Mg2HgCdSe4 (space group P3m1)
functional: r²SCAN
Debye temperature ΘD from the average sound velocity: 194.2 K

ZnAl4As4Te (space group R3m)
functional: r²SCAN
Debye temperature ΘD from the average sound velocity: 355.8 K

PdO2F (space group C2221)
functional: r²SCAN
Debye temperature ΘD from the average sound velocity: 325.4 K

ordered Ba2AuSb0.5P0.5 (space group P2/m)
functional: r²SCAN
Debye temperature ΘD from the average sound velocity: 147.4 K